We ran r2SCAN on Pt$_5$Fe$_2$Mn [Cmmm] and found that its ρλ product along the least favorable axis is 30.1 ×10⁻¹⁶ Ω m².